{"formula": "ordered Cd0.5Zn0.5GeAs2", "sg": "I-4, #82", "case": "start: r²SCAN", "xc": "derived from G₀W₀@r²SCAN", "calculated absolute difference between the G0W0 band gap and 0.8 eV [eV]": 0.18}